Crystal  Space group  Case  Method  Remark  Result
(0001) hexagonal WSi2 surface  P6422  6.6 Å thick film  PBE  -  mean distance to the nearest neighbour 2.533 Å; distance between the film's outermost nuclei 4.574 Å; shortest distance between two atoms 2.451 Å
(100) CoNiGeSi surface  P21  9.0 Å thick film  PBEsol  -  mean distance to the nearest neighbour 2.279 Å; distance between the film's outermost nuclei 8.383 Å; shortest distance between two atoms 2.195 Å
IrCoNiCu  Pmm2  (110) surface, 8.5 Å film  PBE  -  mean distance to the nearest neighbour 2.519 Å; distance between the film's outermost nuclei 6.551 Å; shortest distance between two atoms 2.497 Å
(101) CuO surface  P42/mmc  7.6 Å thick film  PBEsol  -  mean distance to the nearest neighbour 1.856 Å; distance between the film's outermost nuclei 6.055 Å; shortest distance between two atoms 1.818 Å
layered LiTiO2  R-3m  (11-20) surface, 8.6 Å film  PBEsol  -  mean distance to the nearest neighbour 1.958 Å; distance between the film's outermost nuclei 7.112 Å; shortest distance between two atoms 1.873 Å
CoNiAl2  Pmc21  (010) surface, 14.8 Å film  PBEsol  -  mean distance to the nearest neighbour 2.350 Å; distance between the film's outermost nuclei 14.26 Å; shortest distance between two atoms 2.228 Å
BaPtSi3  I4mm  (100) surface, 6.6 Å film  r²SCAN  -  mean distance to the nearest neighbour 2.624 Å; distance between the film's outermost nuclei 4.783 Å; shortest distance between two atoms 2.372 Å
(001) rutile GeO2 surface  -  4.3 Å thick film  r²SCAN  -  mean distance to the nearest neighbour 1.778 Å; distance between the film's outermost nuclei 3.173 Å; shortest distance between two atoms 1.758 Å
(10-10) anti-CdI2-type Ti2O surface  -  12.8 Å thick film  PBEsol  -  mean distance to the nearest neighbour 2.064 Å; distance between the film's outermost nuclei 11.51 Å; shortest distance between two atoms 1.979 Å
AuAl  -  (100) film, about 13 Å thick, with Pb for the outermost Al  PBE  -  mean distance to the nearest neighbour 2.643 Å; height between the outermost atoms 12.91 Å; distance from a replaced site to the nearest atom of the rest of the film 3.001 Å
dhcp Co  P63/mmc  (0001) surface, 13.9 Å film  PBEsol  -  mean distance to the nearest neighbour 2.411 Å; distance between the film's outermost nuclei 11.85 Å; shortest distance between two atoms 2.392 Å
(0001) alpha-Ga2O3 surface  R-3c  4.5 Å thick film  PBEsol  -  mean distance to the nearest neighbour 1.826 Å; distance between the film's outermost nuclei 2.780 Å; shortest distance between two atoms 1.788 Å
(0001) Pt2Bi3Sb surface  R-3  11.9 Å thick film  PBEsol  -  mean distance to the nearest neighbour 2.734 Å; distance between the film's outermost nuclei 10.54 Å; shortest distance between two atoms 2.701 Å
(10-11) Rb2O surface  R-3m  10.9 Å thick film  PBE  -  mean distance to the nearest neighbour 2.719 Å; distance between the film's outermost nuclei 9.526 Å; shortest distance between two atoms 2.669 Å
WMo  Cmmm  (100) surface, 9.5 Å film  PBE  -  mean distance to the nearest neighbour 2.661 Å; distance between the film's outermost nuclei 7.645 Å; shortest distance between two atoms 2.625 Å
(110) IrCoCdSi surface  P4mm  4.0 Å thick film  PBEsol  -  mean distance to the nearest neighbour 2.401 Å; distance between the film's outermost nuclei 2.316 Å; shortest distance between two atoms 2.294 Å
(100) CoAl6 surface  C2/m  8.6 Å thick film  PBE  -  mean distance to the nearest neighbour 2.483 Å; distance between the film's outermost nuclei 7.614 Å; shortest distance between two atoms 2.397 Å
Bi2TeSe2  C2/m  sheet, 1L nanosheet  PBE+D3(BJ)  -  mean distance to the nearest neighbour 2.929 Å; height between the outermost atoms 7.423 Å; lattice constant a 4.190 Å; lattice constant b 7.250 Å
alpha-quartz SiO2  P3221  (10-10) surface, 11.4 Å film  PBEsol  doubtful: the cell's symmetry or starting geometry may have kept it from a lower structure  mean distance to the nearest neighbour 1.587 Å; distance between the film's outermost nuclei 10.34 Å; shortest distance between two atoms 1.537 Å
(100) MnCoB2 surface  Pmn21  7.6 Å thick film  PBE  -  mean distance to the nearest neighbour 1.936 Å; distance between the film's outermost nuclei 6.133 Å; shortest distance between two atoms 1.773 Å
NbC  -  (001) film, thickness ≈ 9 Å, Zr substituted for the outermost Nb  PBE  -  mean distance to the nearest neighbour 2.230 Å; height between the outermost atoms 6.859 Å; distance from a replaced site to the nearest atom of the rest of the film 2.223 Å
(100) BaTa2O6 surface  Pbam  9.1 Å thick film  PBEsol  -  mean distance to the nearest neighbour 1.998 Å; distance between the film's outermost nuclei 8.355 Å; shortest distance between two atoms 1.826 Å
(010) Li2TaSbN4 surface  C2/m  4.6 Å thick film  LDA  -  mean distance to the nearest neighbour 2.022 Å; distance between the film's outermost nuclei 3.127 Å; shortest distance between two atoms 1.960 Å
(111) Ru3Pt surface  Pm-3m  8.8 Å thick film  PBEsol  -  mean distance to the nearest neighbour 2.604 Å; distance between the film's outermost nuclei 6.551 Å; shortest distance between two atoms 2.586 Å